DFT results

With TM, we obtain for a tantalum-on-niobium substitution ($\mathrm{Ta_{Nb}}$) in full-Heusler GaNi$_{2}$Nb (1 in 8) (remark: doubtful: it includes the strain energy of another functional's geometry) a substitution energy of 0.0 eV.

With hybrid DFT (HSE06), we obtain for Cd substituting for La (site 2 of 2) in La2W2O9 (P-1) (1 in 4) (remark: doubtful: it includes the strain energy of another functional's geometry) a substitution energy of 9.5 eV.

Calculations on an indium-on-platinum substitution ($\mathrm{In_{Pt}}$) (next to 6 Te) in mitrofanovite Pt$_{3}$Te$_{4}$ (1 in 12) with DFT (r2SCAN) yield a substitution energy of 1.0 eV.

Calculations on Ga substituting for Cd in KCdCl3 (Imma) (1 in 6) with SCAN+rVV10 (remark: doubtful: it includes the strain energy of another functional's geometry) yield a substitution energy of 1.3 eV.

Calculations on a hafnium-on-zirconium substitution ($\mathrm{Hf_{Zr}}$) (site 2 of 2) in Zr$_{4}$LaSe$_{8}$ (R$\bar{3}$m) (1 in 16) with hybrid DFT (HSE06) (remark: doubtful: it includes the strain energy of another functional's geometry) yield a substitution energy of -0.1 eV.

Calculations on a tin-on-indium substitution ($\mathrm{Sn_{In}}$) (next to 2 As and 2 P) in Ga$_{5}$In$_{2}$P$_{6}$As (P1) (1 in 4) with r²SCAN+rVV10 (remark: doubtful) yield a substitution energy of 1.5 eV.

With AM05, we obtain for Ge substituting for Sn in SrMg2SnSi (I4mm) (1 in 5) (remark: doubtful: it includes the strain energy of another functional's geometry) a substitution energy of -0.1 eV.

With r²SCAN+rVV10, we obtain for an antimony-on-selenium substitution ($\mathrm{Sb_{Se}}$) (next to 1 Pt and 2 Ti) in PtTiS$_{2}$Se$_{2}$ (Pm) (1 in 8) a substitution energy of 1.2 eV.

With hybrid DFT (HSE06), we obtain for a selenium-on-sulfur substitution ($\mathrm{Se_{S}}$) (next to 4 Ag and 2 Y) in AgYCaS$_{3}$ (C2/m) (1 in 18) a substitution energy of 0.3 eV.

With DFT-PBEsol, we obtain for an indium-on-niobium substitution ($\mathrm{In_{Nb}}$) (5-fold site) in Nb$_{5}$Ba$_{2}$O$_{9}$ (P4/mmm) (1 in 10) a substitution energy of 3.0 eV.

Calculations on a silicon-on-carbon substitution ($\mathrm{Si_{C}}$) in Nb$_{4}$TiC$_{4}$ (I4/m) (1 in 16) with DFT-PBEsol yield a substitution energy of 3.1 eV.

With DFT-PBEsol, we obtain for a platinum-on-copper substitution ($\mathrm{Pt_{Cu}}$) in Al$_{4}$CuCo$_{3}$ (P2/m) (1 in 4) a substitution energy of -1.3 eV.